Calculated properties

Calculations on N<sub>2</sub>S<sub>3</sub>O<sub>2</sub> (C2/c, No. 15) (pressure: 4 GPa) with r²SCAN+D3(BJ)-ATM yield an average volume per atom of 14.2 Å³ per atom.